Computed values

Q: What does DFT (PBEsol) give for orthorhombic ordered MgTe0.2Se0.8 in No. 71?
A: The mean atomic volume is 21.3 Å³ per atom.

Q: What does rVV10 give for CTe2 in P42/mnm (at 0.5 GPa) (remark: doubtful: it relaxed to a cell whose proportions differ from the given one's by over 8%)?
A: The mean atomic volume is 33.4 Å³ per atom.

Q: What does HSE06 hybrid DFT give for hexagonal CoNiPt2 in No. 187?
A: The mean atomic volume is 14.0 Å³ per atom.

Q: What does PET-MAD-S 1.6 (machine-learned potential) give for monoclinic Sr2CdGeN in No. 11 (-1% equibiaxial strain in (001))?
A: The mean atomic volume is 24.7 Å³ per atom.